Computed values

[hybrid DFT (HSE06)] Ge, substitutional sulfur complexed with substitutional boron, M_tot = 0 μ_B at q = +1, M_tot = 1 μ_B at q = 0 (remark: such energies were too low in their lab check): vertical emission energy for radiative capture of an electron by the defect in charge state +1 = 0.31 eV, Franck-Condon photoionization energy for electron release from charge 0 = 0.66 eV, vertical luminescence energy for valence-band hole capture, initial defect charge 0 = 0.13 eV, E_abs for hole photoemission to the valence band from q = +1 (vertical) = 0.48 eV